AgNiIrF₆ (No. 163) was studied in r²SCAN+U, where its Weiss temperature θ_W equals -1.5 K.
Na₆MnSe₄ (No. 186) was studied in r²SCAN+rVV10, where its Weiss temperature θ_W equals -11 K.